First-principles data

NiAs-type IrTe | r2SCAN meta-GGA | ΔE$_f$: 0.1 eV/atom
PdScTe$_2$Br (C2/m), no spin | r2SCAN+rVV10 | ΔE$_f$: -1.0 eV/atom
CuCoO(AsO4) (P-1) | r2SCAN+U+rVV10 | ΔE$_f$: -1.2 eV/atom
Si2BAs (P-4) | r2SCAN meta-GGA | ΔE$_f$: -0.1 eV/atom
Hf$_2$GeO$_6$ (P$\bar{1}$) | r2SCAN meta-GGA | ΔE$_f$: -3.1 eV/atom
BaAg$_4$O$_3$ (R$\bar{3}$m) | r2SCAN meta-GGA | ΔE$_f$: -0.7 eV/atom
Sr2YAlO5 (C2/m) | r2SCAN meta-GGA | ΔE$_f$: -3.4 eV/atom
CuZnNiO3 (Cmcm) | r2SCAN+U | ΔE$_f$: -1.1 eV/atom
BaZrSnO$_5$ (C2/m) | r2SCAN meta-GGA | ΔE$_f$: -2.9 eV/atom
Cu$_5$MoO$_4$ (P$\bar{1}$) | r2SCAN meta-GGA | ΔE$_f$: -0.8 eV/atom
Co2GaB (Pmm2) | r2SCAN meta-GGA | ΔE$_f$: -0.2 eV/atom
Al$_2$Te$_2$S (Cc) | r2SCAN+rVV10 | ΔE$_f$: -0.8 eV/atom
NiFe$_2$O$_4$ (C2/m) | r2SCANh | ΔE$_f$: -1.7 eV/atom [measured: NiFe2O4 (Fd-3m): formation enthalpy -1081.1 kJ/mol]
Cr4ZnGaC2 (P63/mmc) | r2SCAN meta-GGA | ΔE$_f$: 0.0 eV/atom
MnRh$_2$O$_5$H (P$\bar{6}$m2) | r2SCAN+rVV10 | ΔE$_f$: -1.3 eV/atom
Ca3MoO5 (P21/c) | r2SCAN meta-GGA | ΔE$_f$: -2.8 eV/atom